Simulation summary

BaTeBr$_6$ (C2/m)
functional: r2SCAN meta-GGA
remark: without LO-TO splitting
ω$_{max}$(Γ): 183 cm-1

CaMg2Hf9C3 (P-3m1)
functional: MACE-MPA-0 (machine-learned potential)
remark: without LO-TO splitting
ω$_{max}$(Γ): 462 cm-1

RuMn$_7$ (I4/mmm)
functional: MACE-MPA-0 (machine-learned potential)
remark: not the ground state; without LO-TO splitting
ω$_{max}$(Γ): 169 cm-1

Mo$_6$BaKS$_6$ (P$\bar{6}$)
functional: PET-OMAD-S (machine-learned potential)
remark: without LO-TO splitting
ω$_{max}$(Γ): 340 cm-1